We ran DFT-r2SCAN on NiAg3O6 in Cmmm and found that its volumetric mass density is 6.381 g/cm3, its mean distance to the closest neighbouring atom is 1.957 angstrom, its unit cell dimension a is 8.126 angstrom, its lattice constant b is 10.49 angstrom, its c is 2.921 angstrom and its avg. NN distance at the Ag site (4 neighbors) is 2.007 angstrom. When Ca2N2Sr in P-3m1 is calculated with PET-MAD-S 1.6 (machine-learned potential) (remark: without LO-TO splitting), the highest Γ-point phonon frequency is 402 cm-1.